Simulation summary

Crystal; Space group; System; Functional; Remark; Result
orthorhombic InAu₂Sb; Pmmn, #59; lead substituting for indium, doped with 25% lead; r2SCAN; -; "lattice constant a 4.456 Å; lattice constant b 5.577 Å; lattice constant c 7.519 Å; mean distance from the doped site to its 6 nearest neighbours 2.999 Å; change in volume per atom 1.696 %"
tetragonal Fe₃B₂; P4/mbm, #127; -; r2SCAN; doubtful; volume 8.8 Å³/atom
(1 0 0) tetragonal LuCu₂Si₂ surface; I4/mmm, #139; t_film = 7.7 Å; r2SCAN-L; -; work function 4.26 eV
MgLa2; P4/mmm; (110) surface, 10.6 Å film; HSE06; -; computed band gap 0.00 eV